Simulation summary

Task: estimate the HISS result for a neutral Pt-on-Sc antisite in ScPtZn (space group Cmcm) (36-atom cell).
Answer: N(E) within ~0.4 eV of E$_{F}$ 0.378 states/eV per atom

Task: estimate the HSE12s result for the (110) surface of Y3ZnGa2 (space group P4/mmm) (5.0 Å film) (remark: doubtful: it includes the strain energy of another functional's geometry).
Answer: surface energy 1.1 J/m²

Task: estimate the mBEEF result for the (001) surface of Y2GeAs (space group Cmcm) (7.9 Å film).
Answer: vacuum work function 3.4 eV

Q: What does LDA give for In$_{2}$Te (space group Cmcm)?
A: The N(E) within ~0.2 eV of E$_{F}$ is 0.426 states/eV per atom.

Task: estimate the HISS result for the (100) surface of ThCl4 (space group I41/a) (6.4 Å film) (remark: doubtful: the cells may differ in a second way, such as a distortion that only some of them made, so their differences needn't come from the stated change).
Answer: calculated VBM–CBM gap 6.6 eV

Q: What does r2SCAN give for SrCo$_{2}$Sb$_{2}$ (space group I4/mmm)?
A: The net magnetic moment μ is 0.4 Bohr magnetons per atom.

Q: What does HSE06 give for a (11$\bar{2}$0) surface slab of HgZnS$_{2}$ (film thickness ~8 Å, plane indexed on the ordered lattice, Se replacing the outermost S atoms)?
A: The calculated smallest valence-to-conduction band gap at the same k-point is 2.375 eV.

Task: estimate the PBEsol result for a selenium-on-oxygen substitution (Se$_{O}$) in rhombohedral barium bismuth oxide (substitution level 1/18).
Answer: substitution energy 2.8 eV

Q: What does r2SCAN give for the (100) surface of Ca2PdH4 (space group I4/mmm) (3.5 Å film)?
A: The valence band maximum below the vacuum level is 4.4 eV.

Task: estimate the PBEsol+U result for the (100) surface of TiRuO3 (space group P21/m) (10.4 Å film).
Answer: valence band maximum below the vacuum level 5.4 eV

Task: estimate the BEEF-vdW result for Co4Pt4Ni5Rh (space group Pm) (remark: doubtful: it includes the strain energy of another functional's geometry).
Answer: energy relative to the composition-weighted average of Co$_{2}$Pt$_{2}$Ni$_{3}$ and Co$_{2}$Pt$_{2}$Rh$_{3}$ in their R3m forms -0.587 meV per atom

Task: estimate the OFR2 result for a neutral aluminum antisite on the indium site (Al$_{In}$) (site 1 of 3) in In$_{3}$GaAl$_{2}$As$_{6}$ (space group Cm) (36-atom supercell, elemental reference states) (remark: doubtful: it includes the strain energy of another functional's geometry).
Answer: energy of formation -0.4 eV

Q: What does r²SCAN+rVV10 give for O substituting for N (next to 1 Cr) in LaZr2CrN4 (space group P21/m) (1 in 16)?
A: The N(E) within ~0.4 eV of E$_{F}$ is 0.452 states/eV per atom.

Task: estimate the r2SCAN result for a sulfur-on-phosphorus substitution (S$_{P}$) in Y$_{2}$Pt$_{6}$P (space group C2/m) (doped with 16.7% sulfur).
Answer: N(E) within ~0.4 eV of E$_{F}$ 0.376 states/eV per atom

Q: What does r²SCAN+D3(BJ)+SOC give for the (100) surface of HfTaN (space group P4/nmm) (4.9 Å thick)?
A: The N(E) within ~0.2 eV of E$_{F}$ is 0.619 states/eV per atom.

Q: What does PBEsol give for Ga$_{4}$Al$_{4}$As$_{6}$BiSb (space group Pm)?
A: The E$_{f}$ is -0.2 eV per atom.